| Compound | Case | Theory | Remark | Initial-state O 1s binding-energy shift (relative to its element's mean in the defect-free film) [eV] | Initial-state O 1s binding-energy shift (relative to the same atom without the defect) [eV] |
|---|---|---|---|---|---|
| amorphous InGaZnO₄ (a-InGaZnO₄) | O atom (bonded to 1 Ga and 3 Zn; 2.62 Å from the defect) at an O vacancy holding one H (charge -1; as H on metal; the missing O was bonded to 1 In, 1 Ga and 2 Zn; nearest metals Ga at 1.7 Å, Zn at 2.0 Å, Zn at 2.4 Å, In at 3.1 Å and Ga at 3.2 Å) | DFT-r2SCAN | not checked against measurements; a learned potential made the glass; it may ionize in a larger cell; metals trap two of the electrons, and in HSE06 such forms are almost never as stable as charge +1; without the cell's charged background, about 0.2 eV higher per unit of positive charge; with the core hole its sign may differ | 0.68 | -0.10 |